amorphous indium-gallium oxide (1:2 In:Ga), Ga atom (bonded to 4 O; 3.32 Å from the defect) at interstitial H (charge -1; as H on metal; nearest metals Ga at 1.5 Å, Ga at 2.5 Å, Ga at 3.0 Å, Ga at 3.1 Å and Ga at 3.3 Å) by r2SCAN meta-GGA (remark: not checked against measurements; a learned potential made the glass; usually not the lowest form at this charge; without the cell's charged background, about 0.2 eV higher per unit of positive charge; with the core hole its sign may differ) -> initial-state contribution to the Ga 1s binding energy shift from the average over Ga atoms in the defect-free film 0.43 eV, initial-state contribution to the Ga 1s binding energy shift, referenced to the same atom with no defect present -0.05 eV
the reaction Al(CH3)3I* → Al(CH3)3* + I* on Al-terminated Al3Ta(110) precovered with 8.6 C per nm², 1.4 nm² cell by harmonic transition-state theory on optB88-vdW//rev-vdW-DF2 (remark: the same calculation in rev-vdW-DF2 missed its lab check on clean surfaces' barriers; the surface itself rearranges; the layer rearranges into a lower form than its reference; an adsorbate has partly split; the layer has a lower arrangement that the search missed; counts from the reactant's rearranged layer; may include a further rebuilding of the surface; the saddle is mainly another motion than the bond's breaking) -> log10 of the forward rate constant in s⁻¹ at 200 °C 10.4, log10 of the forward rate constant in s⁻¹ at 300 °C 10.7, log10 of the forward rate constant in s⁻¹ at 400 °C 11.0
amorphous In-Ga oxide (In:Ga = 2:1), Ga atom (neighbours O at 1.95, 1.95, 1.97, 1.97 and 2.08 Å; H at 1.74 Å; nearest metal In at 2.78 Å; 1.74 Å from the defect) at an O vacancy holding one H (charge -1; as H on metal; the missing O was bonded to 2 In and 1 Ga; nearest metals Ga at 1.8 Å, In at 2.0 Å, In at 2.4 Å, In at 3.4 Å and In at 3.5 Å) by r2SCAN meta-GGA (remark: such values missed their lab check; a learned potential made the glass; it may ionize in a larger cell; metals trap two of the electrons, and in HSE06 such forms are almost never as stable as charge +1; includes a lasting rearrangement of the glass) -> gallium-71 quadrupolar coupling C_Q 9.3 MHz, EFG tensor asymmetry 0.71
silicon-rich amorphous SiN:H containing 13 at.% hydrogen (modeled as Si₅₂N₅₆H₁₆), one NH3 molecule, at one cell's bottleneck, in a ring of 8 Si and 7 N atoms, centred 1.47 Å from the nearest atom of the undisturbed glass, closest contact H to H 1.57 Å by r2SCAN+rVV10 (remark: not checked against measurements; the glass is a bond-switching model; for the intact gas, which may also react with the glass; one of the path's saddles is unconfirmed, so the barrier may be too low; a lower path may be missing) -> activation energy of permeability (peak of the lowest-barrier path across the glass, gas-phase reference) 3.18 eV, migration barrier from the lowest-energy site to the highest saddle point on the most favorable path through the glass 3.80 eV, ZPVE contribution to the permeation energy barrier 0.15 eV
bilayer of GaSe-type GaInS2 (S-In-Ga-S from the bottom) on SnSe2 in AbC CaaC stacking, sites lettered from the bottom, anions in capitals, strained to a common lattice by HSE06-D3(BJ) on r2SCAN+rVV10 geometries (remark: not checked against measurements; sensitive to the layer spacing, which this method didn't relax) -> energy relative to AbC AbbA stacking 115.50 meV per unit cell
V_Si near the Si₂N₂O/Si(001) interface, 5.0 Å into the Si from interface 2, at a site bonded to 4 Si by HSE06 hybrid DFT (remark: one site in one model; shallow levels aren't counted; a nearby site is lower; a lower state of another sort isn't counted) -> equilibrium charge state at EF = E_VBM of Si 0.00 e, stable charge state at the Si CBM -1 e
amorphous In-Ga-Zn-O (In:Ga:Zn = 3:2:1), O atom (bonded to 1 In, 1 Ga and 1 Zn; 3.33 Å from the defect) at interstitial H (charge -1; as H on metal; nearest metals In at 1.8 Å, In at 2.2 Å, Ga at 3.0 Å, Zn at 3.6 Å and In at 3.7 Å) by r2SCAN meta-GGA (remark: such values missed their lab check; a learned potential made the glass; usually not the lowest form at this charge; includes a lasting rearrangement of the glass) -> ¹⁷O QCC (C_Q) 6.11 MHz, EFG tensor asymmetry 0.42
the reaction Rh(EtCp)(cod)* → Rh(cyclo[CH2CH2CHCHCH2CHCHCH])(EtCp)* + H* on Rh(211) precovered with 7.9 NH per nm², 1.78 nm² cell, cod: 1,5-cyclooctadiene by rev-vdW-DF2 (remark: this method missed its lab check on clean surfaces' barriers; any barrier to entering the layer is left out) -> apparent activation energy relative to the gas-phase reactant 0.06 eV
amorphous In-Ga-Zn-O (In:Ga:Zn = 1:1:4), O atom (bonded to 1 In and 3 Zn; 3.91 Å from the defect) at an O vacancy (charge +2; the missing O was bonded to 1 Ga and 3 Zn; nearest metals Ga at 1.8 Å, Zn at 2.0 Å, Zn at 2.3 Å, Zn at 2.5 Å and Ga at 2.9 Å) by r2SCAN meta-GGA (remark: not checked against measurements; a learned potential made the glass; without the cell's charged background, about 0.2 eV higher per unit of positive charge; with the core hole its sign may differ) -> initial-state contribution to the O 1s binding energy shift from the average over O atoms in the defect-free film -0.53 eV, initial-state contribution to the O 1s binding energy shift, referenced to the same atom with no defect present 0.08 eV
layered Ruddlesden-Popper perovskite Ba₃Hf₂O₇, (001) film at -2% biaxial strain, space group Ccce, the ideal Ruddlesden-Popper cell's axes a ≤ b by DFT (PBEsol) (remark: the same calculation in PBEsol on the r2SCAN+rVV10 structure missed its lab check) -> clamped-ion permittivity ε∞,a 4.55, relative permittivity at optical frequencies for E ∥ b 4.55, ε^∞_cc 4.58
sapphire (aluminium oxide), C_Al–Zr_Al center, charge -1, spin 1/2, about C1 symmetry, nucleus: Zr with 7 O at 1.91 to 2.82 Å and 1 C at 2.24 Å, part of the defect, 2.24 Å from the atom with the most spin by r2SCAN on HSE06 geometries (remark: this charge is never the stable one; the isotropic part lacks core polarization; in a test radical the isotropic part was over 25% off the all-electron value) -> ⁹¹Zr anisotropic hyperfine coupling constant b (A∥ = a + 2b) -7.56 MHz
Mg at the Σ3 (112)[11̄0] symmetric tilt grain boundary (coherent twin) in bcc W, 1.36 solute atoms per nm² by r2SCAN meta-GGA (remark: this method missed its lab check) -> ΔE_seg of the lowest-energy segregation site vs. the most stable bulk W site (negative = favourable) -0.12 eV
structurally rearranged, initially clean (001) face of monoclinic ZrO₂ that has adsorbed 16.8 HF molecules per square nanometer, 1.07 nm² cell by HSE06//r2SCAN+rVV10 (remark: a rebuilt layer, which a real surface needn't reach) -> Ev of the slab's upper half relative to E_vac -8.95 eV, vacuum-referenced CBM projected on the upper half of the slab -3.08 eV
elemental silicon, Au_Si–N_Si center, in its lowest form at each charge by r2SCAN meta-GGA (remark: the spin is unsure) -> transition level ε(0/1+) measured from the VBM 0.04 eV, linear pressure coefficient of ε(+1/0) − E_VBM 1 meV/GPa, linear pressure coefficient of E_CBM − ε(+1/0) -19 meV/GPa
GeS₂ with an amorphous structure, one CH4 molecule, at one cell's bottleneck, centred 2.02 Å from the nearest atom of the undisturbed glass, closest contact H to S 2.69 Å by r2SCAN+rVV10 (remark: not checked against measurements; a learned potential made the glass; the top is approximate, as no saddle converged) -> activation energy of permeability (peak of the lowest-barrier path across the glass, gas-phase reference) 0.60 eV, migration barrier from the lowest-energy site to the highest saddle point on the most favorable path through the glass 0.72 eV, ZPVE contribution to the permeation energy barrier 0.06 eV
a-HfO₂ with 6.7 surface OH sites per nm², band of the antisymmetric Si-C stretch of CH3 bonded to Si (mixed with the rock of CH3 bonded to Si; 2 modes per cell) at the reacting site after the step O-H* + SiMe3(NMe2) → O-SiMe3* + HNMe2, 1.2 nm² cell by rev-vdW-DF2 (remark: such values missed their lab check in r2SCAN+rVV10; one small patch, and a learned potential made the glass; the product may have lower forms) -> intensity-weighted average harmonic wavenumber 660 1/cm
Ta2C [P-3m1], interstitial Pt by PBEsol on r2SCAN geometries (remark: not checked against measurements) -> heat of solution of Pt from bulk platinum 4.98 eV
α-cristobalite SiO2(101) with 4.9 single silanols per nm², C atom (in C5H5O3Ru; bonded to H, 2 C and Ru; one of 3 alike) of the adsorbed product of the step O-Ru(C5H5)* + O3 → O-Ru(C5H5O3)* (earlier: RuCp2 binds at O-H and loses Cp as CpH), coverage 0.61 per nm² by HSE06 ΔSCF on r2SCAN+rVV10 geometries (remark: its lab check passed, but had no case like this; the product may have lower forms) -> EB(C 1s) (adsorbate-free surface E_vac = 0, calibrated to one experimental line) 290.40 eV
the reaction CH3OH* → CH3O* + H* on Mo(321) precovered with 2.7 CH2CHCH2 per nm², 1.11 nm² cell by harmonic transition-state theory on r2SCAN+rVV10//rev-vdW-DF2 (remark: the same calculation in rev-vdW-DF2 missed its lab check on clean surfaces' barriers) -> log10 of the forward rate constant in s⁻¹ at 200 °C 12.0, log10 of the forward rate constant in s⁻¹ at 300 °C 12.2, log10 of the forward rate constant in s⁻¹ at 400 °C 12.4
β-Ga2O3 [C2/m], Al on Ga's site next to Mg on Ga's site, charge +1, spin 1, on the Ga site with 6 O at a mean 2.00 Å and the Ga site with 6 O at a mean 2.00 Å, about C1 symmetry, nucleus: Ga with 4 O at 1.81 to 1.92 Å, 1.92 Å from the atom with the most spin by HSE06 hybrid DFT (remark: the isotropic part lacks core polarization) -> Fermi contact term for ⁶⁹Ga -38.8 MHz, dipolar hyperfine coupling T(⁶⁹Ga) (A∥ = A_iso + 2T) 1.07 MHz
bilayer of GaSe-type GaInS2 (S-Ga-In-S from the bottom) sliding from AbbA BccB to AbbA CaaC stacking, sites lettered from the bottom, anions in capitals by r2SCAN+rVV10 (remark: not checked against measurements) -> magnitude of the electrostatic potential step across a lone GaSe-type GaInS2 layer on this lattice 0.405 V, change in the electrostatic potential rise from the vacuum below to the vacuum above -0.2 mV, 2D switchable OOP polarization (half the absolute change in dipole moment per area) 0.001 pC/m, interlayer binding energy (in AbbA BccB stacking) 15.28 meV/Å², sliding barrier (out of AbbA BccB stacking) 17.02 meV per unit cell, sliding barrier per area (out of AbbA BccB stacking) 1.429 meV/Å²
conversion of [CrO₂(OH)₂] to [CrO₃(H₃PO₄)] in water with uptake of H₃PO₄ and release of H₂O, ligand, in any protonation state: phosphate by ωB97M-V/C-PCM//B3LYP-D4 with no outer waters (remark: not checked against measurements, and ωB97M-V/SMD's mean absolute error on binding constants is 9.3 log units) -> base-10 logarithm of the equilibrium constant at 25 °C -1.8
titanium trialuminide [I4/mmm, #139], vanadium replacing Al, the lowest of the inequivalent sites, rich limits set by the pure elements or spontaneous vacancies, ignoring other compounds by PBEsol on r2SCAN geometries (remark: not checked against measurements) -> solution energy of V under Ti-rich conditions, relative to bulk V 0.35 eV, solution energy of V under Al-rich conditions, relative to bulk V 0.89 eV
amorphous indium-zinc oxide (1:1 In:Zn), O atom (neighbours Zn at 1.95 Å (which has 4 O), In at 2.10 Å (6 O), In at 2.12 Å (6 O), Zn at 2.34 Å (5 O)), defect-free, quenched sample 5 by LAK ΔSCF on r2SCAN geometries (remark: not checked against measurements; a learned potential made the glass) -> ΔBE(O 1s) relative to the O mean in the defect-free film -0.08 eV